First-principles data

crystal	space group	method	remark	mixing energy relative to NaLa₂TaO₆ and NaLa₂TaS₆ in the R3 structure [meV/atom]
NaLa₂TaS₅O	P1	DFT-PBEsol	doubtful: the cell and its end members may not have kept one structure	-29.72